Computed values

Within GGA-PBEsol, Pd2In3 (P-3m1) (remark: without LO-TO splitting) is found to have a maximum zone-center phonon frequency (no LO-TO splitting) of 181 cm⁻¹.
wurtzite MgTe (P6_3mc) was studied in GLLB-SC, where its hole effective mass (harmonic mean over directions) equals 0.552 m0.